DFT results

Formula, Space group, Theory, Remark, Result
Ba2InSb2, Cmc2_1, r²SCAN+rVV10, -, reflectance (450 nm) 41 %; reflectance (550 nm) 37 %; reflectance (633 nm) 33 %; reflectance (650 nm) 33 %
Zr6MnGe2, P-62m, r2SCAN, -, interband ε2 (3 eV) 14; interband ε2 (5 eV) 9.8
KMnFeCl6, P312, r²SCAN+U+rVV10, -, quadrupole coupling size (Cl) 17.4 MHz; highest NQR line (Cl) 9.72 MHz
Au4ZnGa, Cmc2_1, r2SCAN, -, energy of formation -0.14 eV per atom
SrHfF6, P2_1/c, r²SCAN shifted to the HSE06 gap, -, onset of direct absorption at 1 per μm 9.63 eV; computed onset above band gap 0.15 eV; onset of direct absorption at 10 per μm 9.98 eV; direct absorption at 589 nm 0.00 per μm; efficiency of an ideal solar cell 0.5 μm thick by direct absorption 0.0 %
Rh6GeB3, P2_1/m, r2SCAN, -, volume 12.2 Å³ per atom
TmPdSn, Pnma, r2SCAN, -, reflectance (450 nm) 38 %; reflectance (550 nm) 46 %; reflectance (633 nm) 52 %; reflectance (650 nm) 52 %
Y4ZnIn, P4/mmm, r2SCAN, -, mean interband ε2 from 800 to 2500 nm 29
ZnVO(AsO4), Pnma, r2SCAN, -, electron mass (along b) 5.8 m_e
CaMn2C2, I4/mmm, r2SCAN, -, mean Bader charge (Ca) 1.44 e; mean Bader charge (Mn) 0.81 e; mean Bader charge (C) -1.53 e
Cs2PdI2Cl2, Pmm2, r²SCAN+rVV10, -, quadrupole coupling size (Cl) 30.3 MHz; highest NQR line (Cl) 15.3 MHz
Cs3InAs2, Ibam, r²SCAN+rVV10, -, nearest neighbours (In–As) 2.74 Å; nearest neighbours (Cs–As) 3.57 Å
Sr3Pd4Sb4, Immm, r²SCAN+rVV10, -, permittivity at 633 nm (ε1) -1.8; permittivity at 633 nm (ε2) 9.1
KAs2Se4, P-1, HSE06, -, computed band gap 1.78 eV
K2AgPdF6, Fm-3m, r2SCAN, -, mean spins with what they induce (Pd) 0.99 μB
NaLi2BP2O8, P-1, r2SCAN, -, electron mass (at 21° from c) 0.56 m_e; electron mass (at 5° from a) 0.58 m_e; electron mass (at 13° from the normal to the ac plane) 0.60 m_e
La4SI5, C2/m, r²SCAN+rVV10, -, unscreened plasma energy of free electrons 1.56 eV; least unscreened plasma energy over polarisations 0.41 eV; lowest plasmon 14.33 eV; sunlight absorbed by an opaque piece 64 %; daylight through a 10 nm film 68 %; width of hyperbolic range 0.03 eV
Sc4Rh2In5, P2/m, r2SCAN, "metallic, and in good metals electrons carry most of the heat", bulk over shear modulus 2.00; longitudinal sound speed 4.39 km/s; transverse sound speed 2.41 km/s; mean sound speed 2.68 km/s; Debye temperature 289 K; minimum lattice thermal conductivity 0.67 W/(m K)
Tl3Y3TiS8, R-3m, r²SCAN+rVV10, -, quadrupole coupling size (Ti) 2.38 MHz; highest NQR line (Ti) 0.511 MHz
Li5AmO5, C2/m, r2SCAN, -, mean electron mass 5.30 electron masses
Na2HgZnBr6, R32, HSE06, -, computed least direct gap 3.66 eV; computed band gap with spin-orbit coupling 3.54 eV; computed least direct gap with spin-orbit coupling 3.54 eV
K3Tl2InO6, C2/m, r2SCAN, -, hole mass (at 4° from a) 2.0 m_e; hole mass (along b) 2.7 m_e; hole mass (at 4° from the normal to the ab plane) 7.5 m_e
V3Mn2Al, P4mm, r2SCAN, -, computed band gap 0.00 eV
Fe7Sb10O18Br8, P-1, r²SCAN+U+rVV10 shifted to the HSE06 gap, -, refractive index at 589 nm (at 26° from c) 2.16; refractive index at 589 nm (at 56° from b) 2.23; refractive index at 589 nm (at 38° from b) 2.30
C13H13NO3S, P2_1, r²SCAN+rVV10, -, energy of formation -0.18 eV per atom
FePd2Ag, R-3m, r2SCAN, -, volume 14.9 Å³ per atom
YHfFe10, Pmmm, r2SCAN, -, nearest neighbours (Fe–Fe) 2.43 Å; nearest neighbours (Hf–Fe) 2.80 Å; nearest neighbours (Y–Fe) 2.92 Å
TaV2Co5, I4/mmm, r2SCAN, -, reflectance (450 nm) 54 %; reflectance (550 nm) 54 %; reflectance (633 nm) 56 %; reflectance (650 nm) 57 %
henmilite Ca2Cu[B(OH)4]2(OH)4, P-1, r2SCAN, -, mean electron mass 8.50 electron masses
Rb10Se4S, I4/m, r²SCAN+rVV10, -, energy above hull 4 meV/atom; cohesive energy 2.73 eV/atom; density 3.21 g/cm³
Ca3MgU2N6, C2/m, r²SCAN shifted to the HSE06 gap, -, computed onset above band gap 0.12 eV; onset of direct absorption at 10 per μm 3.91 eV; direct absorption at 589 nm 0.00 per μm; efficiency of an ideal solar cell 0.5 μm thick by direct absorption 14.1 %
C8H16Cl2O4Pu, P-1, r²SCAN+rVV10 shifted to the HSE06 gap, -, refractive index at 589 nm (at 29° from b) 1.72; refractive index at 589 nm (at 48° from a) 1.74; refractive index at 589 nm (at 36° from c) 1.79